Sc-doped zinc-blende AlN (66.7% of cations replaced) (stress-free, one quasi-random Sc32Al16N48 cell) was studied in GGA-PBEsol (remark: not checked against measurements), where its energy relative to the rock salt phase equals 374.7 meV per formula unit.